Computed values

With r2SCAN, we obtain for the (S(Ge) + F(i)) complex in Ge (using measured cell parameters, net charge +1) (remark: such values missed their lab check; one k-point can split like atoms by about 0.3 eV) a Ge 2p XPS binding energy shift from the pristine host (initial-state approximation, one atom 6.1 Å away from the defect center) of 0.26 eV.
Calculations on B on Si's site next to Sb on Si's site in zinc-blende SiGe in F-43m (an ordered alloy, charge 0) with r2SCAN (remark: such values missed their lab check; one k-point can split like atoms by about 0.3 eV) yield a Ge 2p XPS binding energy shift from the pristine host (initial-state approximation, one atom 1.4 Å away from the defect center) of 0.24 eV, an initial-state chemical shift of the Ge 2p binding energy with respect to the defect-free host, averaged over 2 atoms located 2.9 Å from the center of the defect of -0.07 eV, an initial-state chemical shift of the Ge 2p binding energy with respect to the defect-free host, averaged over 2 atoms located 3.3 Å from the center of the defect of 0.29 eV, a Ge 2p XPS binding energy shift from the pristine host (initial-state approximation, one atom 3.9 Å away from the defect center) of -0.12 eV, an initial-state chemical shift of the Si 2p binding energy with respect to the defect-free host, averaged over 2 atoms located 4.3 Å from the center of the defect of -0.08 eV and a Ge 2p XPS binding energy shift from the pristine host (initial-state approximation, one atom 4.4 Å away from the defect center) of 0.36 eV.